| Formula | Symmetry | Case | Functional | Remark | Result |
|---|---|---|---|---|---|
| VSi2 | No. 139 | Pb substituting for Si (Pb_Si), 1 in 18 | DFT (LDA) | - | density of states within about 0.4 eV of the Fermi level 0.457 states/eV per atom |
| Pd6CuIn5 | No. 12 | neutral Cu-on-In antisite (Cu_In) (site 3 of 3), 24-atom cell | DFT-r2SCAN | - | density of states within about 0.4 eV of the Fermi level 0.361 states/eV per atom |
| TaW3S4Se4 | Pm | Bi substituting for W (site 3 of 3), 1 in 6 | HSE06+D3(BJ) | doubtful: it includes the strain energy of another functional's geometry | substitution energy 5.7 eV |
| HfTiGe4 | No. 38 | - | DFT-PBEsol | - | energy of formation -0.5 eV per atom |
| Ca2LaIr | No. 62 | - | SevenNet-0 (machine-learned potential) | - | volume 31 Å³ per atom |
| LaNiCu11 | P-1 | neutral Ni-on-Cu antisite (next to 8 Cu and 2 Ni), 26-atom cell | DFT-PBEsol | - | density of states within about 0.4 eV of the Fermi level 0.431 states/eV per atom |
| NbW3CoNi3Ge4 | Pm | - | DFT-r2SCAN | - | density of states within about 0.4 eV of the Fermi level 0.515 states/eV per atom; energy of mixing from NbW3Ni4Ge4 and NbW3Co4Ge4 in the Pm structure 7.002 meV/atom |
| TiIr2Cu | No. 123 | Ni substituting for Cu (Ni_Cu), 1 in 8 | r²SCAN+rVV10 | - | density of states within about 0.4 eV of the Fermi level 0.702 states/eV per atom |
| BaCuCrTe3 | No. 11 | - | DFT-r2SCAN | - | lattice constant a 8.756 Å; lattice constant b 4.260 Å; lattice constant c 9.645 Å |
| CdZn3Sn2O8 | R-3m | neutral Cd-on-Zn antisite, 28-atom cell, from the pure elements | DFT-PBEsol | - | defect formation energy 0.9 eV |
| YMoN3 | No. 11 | - | DFT-r2SCAN | - | volume 15 Å³ per atom |
| Ti3WSi8 | No. 21 | neutral Ti vacancy (V_Ti) (site 1 of 2), 24-atom cell | DFT (LDA) | - | density of states within about 0.4 eV of the Fermi level 0.334 states/eV per atom |
| InGa4N5 | No. 44 | - | DFT-r2SCAN | - | lattice constant a 3.240 Å; lattice constant b 16.29 Å; lattice constant c 4.595 Å |
| TiSn2Pt2Se10 | P3m1 | Nb substituting for Pt (site 1 of 2), 1 in 6 | HISS | - | calculated widest gap near the Fermi level 0.394 eV; calculated gap between filled and empty levels 0.394 eV; largest spin moment on one atom 0.739 μB |
| Ag3AsS4 | No. 31 | Se substituting for Ag (Se_Ag) (site 2 of 2), 1 in 12 | DFT-r2SCAN | - | substitution energy 1.4 eV |
| Zr2TaRh | No. 123 | - | DFT-r2SCAN | - | lattice constant a 3.294 Å; lattice constant c 6.983 Å |